Simulation summary

When LiSrGe2 (space group Pnma) (r2SCAN cell and atomic positions, with c > a > b) is calculated with r2SCAN+SOC + Boltzmann transport with a constant mean free path (remark: not checked against measurements), the transverse orbital magnetoresistance Δρ/ρ (averaged over three axes, with field times mean free path at 100 T nm) is 2.3 %, the transverse orbital magnetoresistance Δρ/ρ (averaged over three axes, with field times mean free path at 1000 T nm) is 60 %, the longitudinal orbital magnetoresistance Δρ/ρ (averaged over three axes, with field times mean free path at 100 T nm) is 0.38 % and the longitudinal orbital magnetoresistance Δρ/ρ (averaged over three axes, with field times mean free path at 1000 T nm) is 7.2 %.

When D88 Zr5Si3 (r2SCAN-relaxed structure) is calculated with r2SCAN + Boltzmann transport with a constant mean free path (remark: not checked against measurements), the transverse orbital magnetoresistance Δρ/ρ (averaged over three axes, with field times mean free path at 100 T nm) is 1.6 %, the transverse orbital magnetoresistance Δρ/ρ (averaged over three axes, with field times mean free path at 1000 T nm) is 35 %, the longitudinal orbital magnetoresistance Δρ/ρ (averaged over three axes, with field times mean free path at 100 T nm) is 0.52 % and the longitudinal orbital magnetoresistance Δρ/ρ (averaged over three axes, with field times mean free path at 1000 T nm) is 9.3 %.

When Lu2Ni12P7 (space group P-6) (r2SCAN-relaxed structure) is calculated with LAK + Boltzmann transport with a constant mean free path (remark: not checked against measurements), the transverse orbital magnetoresistance Δρ/ρ (averaged over three axes, with field times mean free path at 100 T nm) is 2.4 %, the transverse orbital magnetoresistance Δρ/ρ (averaged over three axes, with field times mean free path at 1000 T nm) is 81 %, the longitudinal orbital magnetoresistance Δρ/ρ (averaged over three axes, with field times mean free path at 100 T nm) is 1.2 % and the longitudinal orbital magnetoresistance Δρ/ρ (averaged over three axes, with field times mean free path at 1000 T nm) is 23 %.

When Hf2Ag (space group I4/mmm) (r2SCAN structure) is calculated with HSE06 + Boltzmann transport with a constant mean free path (remark: not checked against measurements), the transverse orbital magnetoresistance Δρ/ρ (averaged over three axes, with field times mean free path at 100 T nm) is 0.41 %, the transverse orbital magnetoresistance Δρ/ρ (averaged over three axes, with field times mean free path at 1000 T nm) is 20 %, the longitudinal orbital magnetoresistance Δρ/ρ (averaged over three axes, with field times mean free path at 100 T nm) is 0.41 % and the longitudinal orbital magnetoresistance Δρ/ρ (averaged over three axes, with field times mean free path at 1000 T nm) is 16 %.

When Sr2N (space group R-3m) (r2SCAN-relaxed structure) is calculated with r2SCAN + Boltzmann transport with a constant mean free path (remark: not checked against measurements; without dispersion, so weakly bound layers or chains may lie too far apart), the transverse orbital magnetoresistance Δρ/ρ (averaged over three axes, with field times mean free path at 100 T nm) is 0.20 %, the transverse orbital magnetoresistance Δρ/ρ (averaged over three axes, with field times mean free path at 1000 T nm) is 15 %, the longitudinal orbital magnetoresistance Δρ/ρ (averaged over three axes, with field times mean free path at 100 T nm) is 0.16 % and the longitudinal orbital magnetoresistance Δρ/ρ (averaged over three axes, with field times mean free path at 1000 T nm) is 14 %.

We ran PBEsol + Boltzmann transport with a constant mean free path on Li7Pb2 (space group P-3m1) (r2SCAN-relaxed structure) (remark: not checked against measurements) and found that its transverse orbital magnetoresistance Δρ/ρ (averaged over three axes, with field times mean free path at 100 T nm) is 1.7 %, its transverse orbital magnetoresistance Δρ/ρ (averaged over three axes, with field times mean free path at 1000 T nm) is 49 %, its longitudinal orbital magnetoresistance Δρ/ρ (averaged over three axes, with field times mean free path at 100 T nm) is 0.60 % and its longitudinal orbital magnetoresistance Δρ/ρ (averaged over three axes, with field times mean free path at 1000 T nm) is 11 %.

We ran PBEsol + Boltzmann transport with a constant mean free path on hexagonal BaTiS3 (space group P6_3/mmc) (r2SCAN-relaxed structure) (remark: not checked against measurements; its Fermi surface is small, so slight doping could change this greatly; it has a gap, or nearly one, in some functional, so may be no metal) and found that its transverse orbital magnetoresistance Δρ/ρ (averaged over three axes, with field times mean free path at 100 T nm) is 6.1 %, its transverse orbital magnetoresistance Δρ/ρ (averaged over three axes, with field times mean free path at 1000 T nm) is 130 %, its longitudinal orbital magnetoresistance Δρ/ρ (averaged over three axes, with field times mean free path at 100 T nm) is 2.7 % and its longitudinal orbital magnetoresistance Δρ/ρ (averaged over three axes, with field times mean free path at 1000 T nm) is 33 %.

When La3Ir2 (space group R-3) (r2SCAN-relaxed structure) is calculated with r2SCAN+SOC + Boltzmann transport with a constant mean free path (remark: not checked against measurements; the structure isn't fully relaxed), the transverse orbital magnetoresistance Δρ/ρ (averaged over three axes, with field times mean free path at 100 T nm) is 4.7 %, the transverse orbital magnetoresistance Δρ/ρ (averaged over three axes, with field times mean free path at 1000 T nm) is 110 %, the longitudinal orbital magnetoresistance Δρ/ρ (averaged over three axes, with field times mean free path at 100 T nm) is 2.6 % and the longitudinal orbital magnetoresistance Δρ/ρ (averaged over three axes, with field times mean free path at 1000 T nm) is 52 %.